{"compound": "ZnGaN2", "space_group": "P-4m2", "method": "GGA-PBEsol", "remark": "doubtful: the cell and its end members may not have kept one structure", "energy of mixing from ZnN and GaN in the F-43m structure [meV/atom]": 13.50}
{"compound": "ZnGa3N4", "space_group": "P-43m", "method": "MS2", "remark": "doubtful: it includes the strain energy of another functional's geometry", "energy of mixing from ZnN and GaN in the F-43m structure [meV/atom]": 32.38}